DFT results

monoclinic V3KO7 in C2/m / r2SCAN / formation energy: -2.62 eV per atom